Compound, Space group, System, Functional, Remark, Highest Γ-point phonon frequency [cm⁻¹], measured
rhombohedral Cu2LaSi, "R-3m, rhombohedral", -, PET-OMat-S (machine-learned potential), without LO-TO splitting, 308, -
orthorhombic BN2Sb, "Pmma, orthorhombic", -, rVV10, without LO-TO splitting, 1052, -
TlGaSSe, -, sheet, WC, without LO-TO splitting, 272, -
trigonal MoN2Zr, "P-3m1, trigonal", -, DFT (PBEsol), without LO-TO splitting, 572, -
tetragonal CdNa4Tl3, "P-4m2, tetragonal", -, DFT (PBEsol), without LO-TO splitting, 186, -
orthorhombic ordered Mg0.75Zn0.25O, "Cmmm, orthorhombic", "-2.4% uniaxial strain along [010], other dimensions held", rigid-ion Morse (force field), without LO-TO splitting, 729, -
NbTaTi2Si4, Pmm2, -, PET-MAD-S 1.6 (machine-learned potential), without LO-TO splitting, 429, -
lonsdaleite (C), "P63/mmc, hexagonal", +1% biaxial strain in the (0001) plane, SCC-DFTB (tight binding), without LO-TO splitting, 1363, "unstrained C (diamond, Fd-3m): highest zone-centre phonon = 1332.3 cm⁻¹ (Raman)"